- delta-WN: DFT-PBE (remark: without LO-TO splitting) highest Γ-point phonon frequency 458 cm^-1